{"compound": "triclinic NbPd₇Pt₄", "space_group": "P1̄", "method": "r²SCAN", "states at the Fermi level per eV per atom of its element (Nb 4d)": 0.39, "states at the Fermi level per eV per atom of its element (Pd 4d)": 0.80, "states at the Fermi level per eV per atom of its element (Pt 5d)": 1.15}
{"compound": "orthorhombic Th₃SnC", "space_group": "Cmcm", "method": "r²SCAN", "states at the Fermi level per eV per atom of its element (Th 6d)": 0.76, "states at the Fermi level per eV per atom of its element (Th 5f)": 0.22, "states at the Fermi level per eV per atom of its element (Sn 5s)": 0.027, "states at the Fermi level per eV per atom of its element (Sn 5p)": 0.31, "states at the Fermi level per eV per atom of its element (C 2p)": 0.099}
{"compound": "tetragonal ZrTi₂Cu", "space_group": "P4/mmm", "method": "r²SCAN", "states at the Fermi level per eV per atom of its element (Zr 4d)": 0.33, "states at the Fermi level per eV per atom of its element (Ti 3d)": 1.16, "states at the Fermi level per eV per atom of its element (Cu 3d)": 0.12}
{"compound": "trigonal Sc₄In₂CN", "space_group": "P3̄m1", "method": "r²SCAN", "states at the Fermi level per eV per atom of its element (Sc 3d)": 0.64, "states at the Fermi level per eV per atom of its element (In 5s)": 0.053, "states at the Fermi level per eV per atom of its element (In 5p)": 0.32, "states at the Fermi level per eV per atom of its element (C 2p)": 0.016, "states at the Fermi level per eV per atom of its element (N 2p)": 0.030}
{"compound": "hexagonal La₆RuIn₂", "space_group": "P6̄2m", "method": "r²SCAN", "states at the Fermi level per eV per atom of its element (La 5d)": 1.14, "states at the Fermi level per eV per atom of its element (La 4f)": 0.12, "states at the Fermi level per eV per atom of its element (Ru 4d)": 0.46, "states at the Fermi level per eV per atom of its element (In 5s)": 0.038, "states at the Fermi level per eV per atom of its element (In 5p)": 0.60}
{"compound": "La4AgAl", "space_group": "P21/m", "method": "r²SCAN", "states at the Fermi level per eV per atom of its element (La 5d)": 1.19, "states at the Fermi level per eV per atom of its element (La 4f)": 0.12, "states at the Fermi level per eV per atom of its element (Ag 4d)": 0.060, "states at the Fermi level per eV per atom of its element (Al 3p)": 0.49}
{"compound": "tetragonal LaCo₂Si₂", "space_group": "P4/nmm", "method": "r²SCAN", "states at the Fermi level per eV per atom of its element (La 5d)": 0.64, "states at the Fermi level per eV per atom of its element (La 4f)": 0.091, "states at the Fermi level per eV per atom of its element (Co 3d)": 0.86, "states at the Fermi level per eV per atom of its element (Si 3p)": 0.34}
{"compound": "TaCrZn", "space_group": "R-3m", "method": "r²SCAN", "states at the Fermi level per eV per atom of its element (Ta 5d)": 0.68, "states at the Fermi level per eV per atom of its element (Cr 3d)": 0.75, "states at the Fermi level per eV per atom of its element (Zn 3d)": 0.016}
{"compound": "alpha-MoGe₂", "method": "r²SCAN", "states at the Fermi level per eV per atom of its element (Mo 4d)": 0.26, "states at the Fermi level per eV per atom of its element (Ge 4s)": 0.002, "states at the Fermi level per eV per atom of its element (Ge 4p)": 0.017}
{"compound": "orthorhombic Ba₅Sr₂Ag", "space_group": "Pbam", "method": "r²SCAN", "states at the Fermi level per eV per atom of its element (Ba 5d)": 0.86, "states at the Fermi level per eV per atom of its element (Sr 4d)": 0.69, "states at the Fermi level per eV per atom of its element (Ag 4d)": 0.025}
{"compound": "cubic AmHg₂Cd", "space_group": "Fm3̄m", "method": "r²SCAN", "states at the Fermi level per eV per atom of its element (Am 6d)": 0.84, "states at the Fermi level per eV per atom of its element (Am 5f)": 0.44, "states at the Fermi level per eV per atom of its element (Hg 5d)": 0.015, "states at the Fermi level per eV per atom of its element (Cd 4d)": 0.006}
{"compound": "rhombohedral K₄U₃TiS₈", "space_group": "R3̄m", "method": "r²SCAN+rVV10", "states at the Fermi level per eV per atom of its element (U 6d)": 0.18, "states at the Fermi level per eV per atom of its element (U 5f)": 0.54, "states at the Fermi level per eV per atom of its element (Ti 3d)": 0.57, "states at the Fermi level per eV per atom of its element (S 3p)": 0.043}